Computed values

At the PBEsol at r²SCAN's lattice level, P on Ge's site next to a vacancy of Si in zinc-blende SiGe [F-43m] (an ordered alloy, charge +1, C3v symmetry) shows a P–Si separation averaged over 3 neighbours of the defect's phosphorus atom (64-site supercell, single-k-point sampling) of 2.319 Å.
At the r2SCAN level, the P(C)–v(Si) center in 4H-carborundum [P63mc] (4H, q = -3, point group C3v) shows a ⟨d(P–Si)⟩ over 3 Si neighbors of the defect P of 2.180 Å and a net integrated spin magnetization of 0 μB.